{"compound": "tetragonal RuSnFeO6", "space_group": "P42nm, #102", "method": "r²SCAN+U", "bulk modulus [GPa]": 211}